Formula  Space group  measured  Theory  Result
CaFe<sub>3</sub>Si<sub>2</sub>O<sub>8</sub>(OH)  Pnma  refractive index 1.883 (ilvaite, at 589 nm, greatest principal value)  r²SCAN+U shifted to the HSE06 gap  refractive index along the a axis at 589 nm 1.88; n<sub>b</sub>(589 nm) 0.38; n (E ∥ c, λ = 589 nm) 1.88
C6H4Cu2N2S2  Ama2  -  r²SCAN+rVV10 shifted to the HSE06 gap  refractive index along the a axis at 589 nm 1.95; n<sub>b</sub>(589 nm) 2.07; n (E ∥ c, λ = 589 nm) 2.64
CsCr<sub>3</sub>O<sub>8</sub>  Pnma  -  r²SCAN+U shifted to the HSE06 gap  refractive index along the a axis at 589 nm 2.20; n<sub>b</sub>(589 nm) 2.29; n (E ∥ c, λ = 589 nm) 2.22
K3PdIn2O6  C2/m  -  r²SCAN shifted to the HSE06 gap  n (λ = 589 nm, E nearly ⊥ ab) 1.99; n<sub>b</sub>(589 nm) 2.19; refractive index at 589 nm in a direction 8° from the a axis 2.21
SrHgGeS<sub>4</sub>  Ama2  -  r²SCAN+rVV10 shifted to the HSE06 gap  refractive index along the a axis at 589 nm 2.39; n<sub>b</sub>(589 nm) 2.45; n (E ∥ c, λ = 589 nm) 2.64
LiScBr<sub>4</sub>  P2/m  -  r²SCAN+rVV10 shifted to the HSE06 gap  index of refraction at 589 nm for light polarized 30° from the c-axis 1.96; n<sub>b</sub>(589 nm) 2.01; refractive index at 589 nm in a direction 29° from the a axis 2.07
SrCaZnSb<sub>2</sub>  Cmc2<sub>1</sub>  -  r²SCAN+rVV10 shifted to the HSE06 gap  refractive index along the a axis at 589 nm 4.26; n<sub>b</sub>(589 nm) 4.05; n (E ∥ c, λ = 589 nm) 3.85
Sr<sub>3</sub>Sc<sub>4</sub>O<sub>9</sub>  R3  -  r²SCAN shifted to the HSE06 gap  refractive index at 589 nm (E ⊥ c) 1.97; n (E ∥ c, λ = 589 nm) 2.01